DFT results

Within ωB97M-V/SMD//B3LYP-D4, the aqueous-phase Si-H cleavage reaction between H3PO4 and the Si(SiH3)3-H cluster representing silicon (3 additional explicit water molecules, 1 M etchant, direct pathway without adduct formation) (remark: this method missed its lab check) is found to have a gas-phase electronic component of the free-energy barrier at 25 °C of 77.6 kJ mol⁻¹, an implicit-solvent correction to the activation free energy at 25 °C of 0.6 kJ mol⁻¹, a zero-point energy contribution to the Gibbs free energy of activation at 25 °C of -10.6 kJ mol⁻¹, a thermal enthalpy component of the free energy barrier at 25 °C of 2.8 kJ mol⁻¹ and an entropic barrier −TΔS‡ at 25 °C of 47.2 kJ mol⁻¹.
A Si atom (in C2H6FSi; bonded to F and 2 C, and to Ru of the surface) of reacted SiMe3F (split into C2H6FSi (on Ru) and CH3 (on Ru)) on clean RuAl(110) slab (adsorption density 1.00 nm⁻²) was studied in PBEsol ΔSCF on r²SCAN+rVV10 geometries (remark: not checked against measurements; other products may be lower), where its core-level Si 2p3/2 binding-energy shift (relative to Si bonded to F and 3 C in gaseous SiMe3F, after adding the adsorbate-free surface's work function) equals -1.92 eV.
Within HSE06 hybrid DFT, boron incorporated on the selenium sublattice in orthorhombic GeAsSe (Pnna) is found to have a B–Ge nearest-neighbour bond length for charge +1 of 1.99 Å, an off-centre displacement of the B atom at charge +1 of 1.49 Å, a B–Ge nearest-neighbour bond length for charge 0 of 2.03 Å, an off-centre displacement of the B atom at charge 0 of 1.50 Å, a B–Ge nearest-neighbour bond length for charge -1 of 2.03 Å and an off-centre displacement of the B atom at charge -1 of 1.54 Å.
Within r²SCAN+rVV10//rev-vdW-DF2, CNH* → NH* + C* on Hf/N-terminated HfN(100) (remark: not checked against measurements; the program warned about an electronic state) is found to have a reaction energy for separately adsorbed reactants and products of 0.41 eV.
Within r²SCAN+rVV10, RuCp2 adsorbed on bare In0.5Ga0.5As(110) (non-dissociative adsorption, θ = 0.69 nm⁻²) (remark: the alloy is an ordered stand-in) is found to have a net QTAIM charge of the adsorbate of 0.01 e and a vacuum-level change caused by the adsorbate of -0.59 eV.
Mercury incorporated on the gallium sublattice in monoclinic IGZO (P2/m) (Ga and Zn ordered in rows, charge 0, spin 1/2, about Cs symmetry, nucleus: O with 1 Ga at 1.93 Å, 2 Zn at 2.07 Å and 1 Hg at 2.18 Å, with the most spin) was studied in r²SCAN on HSE06 geometries, where its ¹⁷O quadrupolar coupling constant CQ equals -3.38 MHz and its net spin within the atom's Voronoi cell equals 0.219 electrons.
The reaction O-H* + MoO2Cl2 → O-MoO2Cl* + HCl at a full inhibitor layer of hexamethyldisilazane (bound by SiMe3(NHSiMe3) + H* → SiC3H9* + SiC3H11N; 2.7 per nm²) on amorphous Al2O3 with 7.2×10¹⁴ OH/cm² (surface cell area 1.11 nm², p = 10 Pa) was studied in transition-state theory on r²SCAN+rVV10 (remark: not checked against measurements; from a constrained structure, not a true saddle; one patch of a glass that a learned potential made; the products lie above the transition state; the slab has a lower form; with estimated vibrations), where its log10(net TOF / s⁻¹) at 250 °C, without competing reactions equals -0.4, its log10(net TOF / s⁻¹) at 400 °C, without competing reactions equals -0.3 and its log10(net TOF / s⁻¹) at 550 °C, without competing reactions equals -0.2.
the gas-phase reaction Fe(CO)4(PEt3) → Fe(CO)4 + PEt3 was studied in a collision-limit estimate on ωB97M-V//PBE0-D3(BJ) (remark: not checked against measurements; unsure, as CCSD(T) disagrees; a ground state's spin is unsure), where its upper bound on log10(k∞/s⁻¹) at 200 °C equals 0.1, its upper bound on log10(k∞/s⁻¹) at 300 °C equals 3.8 and its upper bound on log10(k∞/s⁻¹) at 400 °C equals 6.4.
Within HSE06 hybrid DFT, the N_O defect in a-In-Zn-O (In/Zn = 1/3) (O site originally coordinated by three Zn (1.93, 2.02, 2.03 Å) and one In (2.11 Å), EF at the CBM, referenced to ½N2 and ½O2) (remark: a learned potential made the glass; not checked against measurements, and a related check on crystals missed; one site in one model) is found to have a defect formation energy E^f[X^q] for q = +1 of 5.00 eV and a defect formation energy E^f[X^q] for q = -1 of 3.66 eV.
Within r²SCAN+rVV10, rock salt Zn0.67Mg0.33O with Na on 4.17% of the cation sites and compensating vacancies on 2.08% of the O sites (stress-free, one quasi-random Zn30Mg16Na2O47 cell) (remark: not checked against measurements) is found to have an a-axis lattice parameter of 4.244 Å.
Within r²SCAN+rVV10, the reaction C3H9Si* + H2O → C3H10OSi + H* at a full inhibitor layer of (dimethylamino)trimethylsilane (bound by SiMe3(NMe2) + H* → SiC3H9* + C2H7N; 2.8 per nm²) on OH-covered Cu2O(100) (5.6 bridging OH per nm²), a model for native Cu oxide (surface cell area 1.43 nm²) is found to have a product-state length of the newly formed H–O bond of 0.97 Å.
Within rev-vdW-DF2, a parallel bilayer of ZrS2 on H-MoTe2 in AbA CaB stacking (anion positions in capital letters, lowest plane first, strained to remove the lattice mismatch) (remark: not checked against measurements; rough, as the gap is nearly or fully closed) is found to have a valence band edge referenced to the upper vacuum level of -5.581 eV and a CBM vs. vacuum (top surface) of -5.618 eV.
Within HSE06 hybrid DFT, yttrium incorporated on the lanthanum sublattice in hexagonal lanthanum oxide (μ_tot(q = +1) = 1 μB, μ_tot(q = 0) = 0 μB) (remark: the host itself traps this carrier about as well) is found to have a (1+/0) level relative to the valence band maximum of 0.46 eV and a (1+/0) level's depth below the conduction band minimum of 4.77 eV.
the oxidative attack of H2O2 on the Si–Si bond of SiH2(SiH3)–SiH3 (a cluster representing silicon) in water (3 further explicit waters, etchant at 1 mol/L, a second alternative to the lowest path found, one-step oxidation) was studied in ωB97M-V/C-PCM//B3LYP-D4 (remark: this method missed its lab check), where its free energy of activation ΔG_act (25 °C, max. rise from reactants or any prior minimum) equals 147.8 kJ mol⁻¹.
Copper incorporated on the aluminum sublattice in cubic ordered In0.75Al0.25As (P-43m) (ordered alloy) was studied in DD-RSH-CAM (remark: this method missed its lab check), where its highest stable charge state equals 0.00 e.
the (-203) interface between twin-related β-Ga2O3 domains was studied in r2SCAN meta-GGA (remark: not checked against measurements; may depend on the cell's size), where its grain boundary energy equals 1.000 J m-2 and its boundary excess volume Vxs per unit area equals 0.19 Å.
Within RPBE//rev-vdW-DF2, the reaction SiOH* → OH* + Si* on Mo/Si-terminated tetragonal MoSi2(110) (remark: not checked against measurements) is found to have a reaction energy for separately adsorbed reactants and products of 0.21 eV.
adsorbed AsH3 on clean Pnma NiSi(010), with b the shortest cell edge (non-dissociative adsorption, θ = 0.89 nm⁻²) was studied in r²SCAN+rVV10 (remark: the thin slab distorts; the surface is metastable, as it has a lower form; at best metastable, as a reacted form is lower in r2SCAN+rVV10), where its shortest adsorbate–surface As–Ni distance equals 2.33 Å and its maximum change in As–H bond length upon adsorption equals -0.009 Å.
Within HSE06 hybrid DFT, an O vacancy near the interface of HfO2/SiO2 on the (001) surface of Si (Si(001)/a-SiO2 interface 1, upper Si face, 2.2 Å inside the SiO2, site with 2 nearest-neighbor Si) (remark: one site in one model) is found to have an integrated spin density in charge state +1 of 1 μ_B, a shortest Si···Si separation across the vacancy, charge state +1 of 2.93 Å and a largest local magnetic moment by Hirshfeld analysis, on Si, charge state +1 of 0.61 μ_B.
nickel at the Σ9 (221)[1-10] symmetric tilt grain boundary in fcc silver (solute concentration at the boundary of 1 atom/0.76 nm²) was studied in RPBE (remark: only its sign in r2SCAN was checked against measurements), where its Rice-Wang ΔW_sep per solute, no solute migration to a better surface site after cleavage (< 0 embrittling) equals 0.41 eV.
Within ωB97M-V//ωB97X-D3(BJ), gaseous TaOI2 (name: diiodooxotantalum) is found to have a cation relaxation energy (E_relaxed − E_neutral geometry) of -0.33 eV.
Within rev-vdW-DF2, CH3C(C)CH3 adspecies on the Si termination of TaSi2(10-12) (remark: this method missed its lab check) is found to have an E_form using CH4 gas and H2 gas as references of 2.88 eV.
Within DFT-LDA, wurtzite AlN with Sc on 25% of the cation sites ((0001) film at 0% biaxial strain, one quasi-random Al36Sc12N48 cell, lowest unconstrained path found for polarization reversal in 48 formula units) (remark: not checked against measurements) is found to have a ferroelectric switching barrier of 75.9 meV per formula unit.
Within RPBE on r²SCAN geometries, Cr substituting for Cu at the unstable stacking fault for 1/6[11-2] slip on (111) in cubic copper (Fm-3m) (remark: not checked against measurements) is found to have a segregation energy at the site closest to the fault plane (negative = bound) of -0.020 eV.